First-principles data

compound; space group; case; functional; atomic volume [Å3/atom]
Pb2SnHfO6; R3m; -3% uniaxial strain along [11-20]; PBE; 14.3